Computed values

Calculations on Bi3FeO6 (Cmc21) with r2SCAN meta-GGA yield a largest altermagnetic splitting of 0.15 eV, a mean altermagnetic splitting of 0.027 eV and a lead of the best altermagnetic order over the best other of 0.6 meV per magnetic atom.
With r2SCAN+U, we obtain for MgVF5 (C2/c) a largest altermagnetic splitting of 0.04 eV, a mean altermagnetic splitting of 0.010 eV and a lead of the best altermagnetic order over the best other of 0.0 meV per magnetic atom.
With r2SCAN+U, we obtain for FeO3Sb (Pnma) a largest altermagnetic splitting of 0.32 eV, a mean altermagnetic splitting of 0.043 eV and a lead of the best altermagnetic order over the best other of 18.3 meV per magnetic atom.